Computed values

crystal	symmetry	case	method	remark	result
TiMoInC	P-6m2	-	DFT (r2SCAN)	-	enthalpy of formation -0.50 eV/atom
BaSrPdMg	R3m	-	DFT-PBEsol	doubtful	Fermi-surface average of vF 2.934 10⁵ m/s
Nb2PtAl3	Cmmm	+2% isotropic strain within the (001) plane	hybrid DFT (HSE06)	-	mean atomic volume 16.0 Å^3/atom
RuPt	P4/mmm	-	DFT-PBEsol	-	D(E) averaged from about 0.4 eV below to about 0.4 eV above EF 1.308 states/eV per atom; maximum zone-centre vibrational frequency of the computational cell 222.0 1/cm
Mg2Cd4S3Se3	P3m1	-	r²SCAN-L	-	mean atomic volume 26.2 Å^3/atom
GaSbS2	P2/c	-	PET-OMat-S (machine-learned potential)	-	mean atomic volume 22.4 Å^3/atom
MnP-type PdSi	Pnma	-3.6% strain along the [001] axis, no transverse cell relaxation	PET-OMat-S (machine-learned potential)	without LO-TO splitting	top zone-centre optical mode 386 1/cm
Au2HgGeS2Se2	C2	-	hybrid DFT (HSE06)	-	CBM effective mass 0.47 m_e
Li3NbS3Te	R3m	-	DFT (r2SCAN)	-	mean atomic volume 29.5 Å^3/atom
ZnSnF6	R-3	+1.5% biaxial strain in the (0001) plane	DFT-PBEsol	-	lowest zone-center optical phonon frequency (negative if imaginary) 95.69 1/cm; average electronic part of the relative permittivity 2.371; static refractive index n(0) averaged over directions 1.540; signed birefringence (nε − nω) 0.009
K4AgCl5	R-3m	-	r²SCAN+D3(BJ)-ATM	-	lowest zone-center optical phonon frequency (negative if imaginary) 42.75 1/cm; average electronic part of the relative permittivity 2.566; static refractive index n(0) averaged over directions 1.602; signed birefringence (nε − nω) -0.044
ZnPSeS2	C2/m	-	LMBJ	-	mh* (harmonic average over directions) 0.797 m_e
Na2HfBrI5	I4mm	-	DFT (r2SCAN)	without LO-TO splitting	top zone-centre optical mode 204 1/cm
LaSeO3F	P-1	uniaxial strain ∥ [001]: -1.5%	M08-SO	-	theoretical minimum direct band gap 8.189 eV
tau-MnAl	P4/mmm	-	DFT (LDA)	-	magnetization M 1.25 μB/atom
YP5	P21/m	uniaxial strain ∥ [010]: -1.6%	DFT-PBEsol	without LO-TO splitting	top zone-centre optical mode 499 1/cm